DFT results

the gas-phase dissociative electron attachment e⁻ + TeMeCl → TeMe + Cl⁻ / ωB97M-V//ωB97X-D3(BJ) (remark: not checked against measurements) / thermochemical threshold energy at 0 K: -0.98 eV
gaseous MgI2, name: magnesium diiodide / ωB97M-V//ωB97X-D3(BJ) / change in the cation's energy on relaxing from the neutral's geometry: -0.38 eV / change in the anion's energy on relaxing from the neutral's geometry: -0.68 eV